Task: estimate the PBEsol result for ErTaO4 (P2/c).
Answer: mean bond length between the Er site and its 6 nearest neighbours 2.293 Å